Compound	Case	Theory	Remark	Energy of the equally strained crystal that it was cut from relative to the bulk monoclinic (P21/c) phase without strain [meV per cation]
a free-standing (211) film of 5 cation layers cut from antipolar orthorhombic (Pbca) Hf0.5Zr0.5O2	indexed on a 10.0 × 5.2 × 5.1 Å cell, Hf and Zr in alternate planes, at +3% biaxial strain, bare	one-shot HSE06 on r2SCAN+rVV10 orbitals and geometries	not checked against measurements	125.6